Simulation summary

wurtzite-derived Zn3MoN4 by r2SCAN → mean electron mass 1.96 electron masses
gallium monoxide (GaO) (P63/mmc) by r2SCAN+rVV10 → volume 12.7 Å³ per atom
SrPtBi (Pnma) by r2SCAN+rVV10 → energy of formation -0.87 eV per atom
LiLaIrH6 (F-43m) by a learned potential, which relaxed it where DFT didn't → volume, as a learned potential alone relaxes it 10.22 Å³ per atom, formation energy, as a learned potential alone relaxes it -0.483 eV per atom, energy above rivals, as a learned potential alone relaxes it 62 meV per atom
ZrGa2 (Cmmm) by r2SCAN → phonon-limited resistivity at 300 K along the best direction in r2SCAN 16.70 μΩ cm
Rb2Li2HfSe4 (C222) by r2SCAN → net moment 0.00 μB per atom
Ta2Co2NiGe (Cmcm) by r2SCAN → density 12.99 g/cm³, cohesive energy 5.92 eV/atom, states at Fermi level 0.873 per eV per atom
ScFePtGa7 (I4mm) by r2SCAN, from the Fermi surface → mean plasma frequency 3.23 eV